## As vacancy near the HfO₂/Ga-terminated GaAs(001) interface, 1.8 Å deep in GaAs, measured from interface 1 (upper cation-terminated (001) face of GaAs against HfO₂), 4 Ga neighbours
hybrid DFT (HSE06) results
remark: one site in one model; one charge is only metastable; this method missed its lab check
transition level above valence band of GaAs (+2/+1): -0.26 eV
transition level below conduction band of GaAs (+2/+1): 1.51 eV
transition level above valence band of amorphous HfO2 (+2/+1): 1.91 eV
transition level below conduction band of amorphous HfO2 (+2/+1): 3.64 eV

## O vacancy near the Al₂O₃/Ga-terminated GaAs(001) interface, 0.1 Å into the amorphous Al2O3 from interface 2, the lower cation-terminated (001) face of GaAs against Al2O3, at a site bonded to 1 Al + 2 Ga
TASK results
remark: one site in one model; the same calculation in HSE06 missed its lab check
transition level above valence band of GaAs (0/-1): 1.43 eV